Formula & Space group & Functional & Position of the reflectivity dip [nm] & R at the reflectance dip [%] \\
\hline
B1 LaSe & - & r2SCAN+rVV10 & 400 & 7 \\
Rb2K2Hg2O & No. 12 & r²SCAN & 390 & 12 \\
YRu4P3 & No. 123 & r²SCAN & 680 & 41 \\
CaRu2SiAs & No. 107 & r²SCAN & 430 & 34 \\
CdMn7O12 & No. 204 & r2SCAN+U & 460 & 14 \\
ThCu4Si3 & No. 123 & r²SCAN & 740 & 44 \\
Sr6In5Sn & No. 65 & r²SCAN & 540 & 51 \\
NiIrGaAl & No. 99 & r²SCAN & 470 & 37 \\
Mg2ZnIn & P4/mmm & r²SCAN & 630 & 73 \\
Sc6Ni5Ir & No. 65 & r²SCAN & 530 & 31 \\
NbPd2Ag & No. 123 & r²SCAN & 470 & 48 \\
Mg8Pd2Sn & Imm2 & r²SCAN & 670 & 67 \\
HfPt4Cu3 & No. 139 & r²SCAN & 670 & 52 \\
La4ZnAl3 & No. 123 & r²SCAN & 610 & 56 \\
CaIn2Bi2 & No. 139 & r2SCAN+rVV10 & 570 & 50 \\
PtAlSi & F-43m & r²SCAN & 500 & 14 \\